Computed values

## gas-phase ligand exchange Cu(iPr-amd) + BCl3 → CuCl + BCl2N(C(CH3)(NCH(CH3)2))(CH(CH3)2), iPr-amd: N,N'-diisopropylacetamidinate
ωB97X-D3(BJ) results
first reactant's reacting Cu–N bond length: 2.02 Å
Mayer bond order (MBO) of the reactive Cu–N bond in the first reactant: 0.97
atomic charge of Cu in the first reactant from Hirshfeld population analysis: 0.36 e
R_B–Cl (reacting bond in reactant 2): 1.74 Å
MBO(B–Cl) for the reacting bond in the second reactant: 1.33
B Hirshfeld charge (reactant 2): 0.16 e

## RuAl (Pm-3m), Cu-N pair (Cu on Ru's site and interstitial N), CsCl type structure, 108-site supercell
r2SCAN meta-GGA results
Cu–N separation in the most stable configuration found: 4.69 Å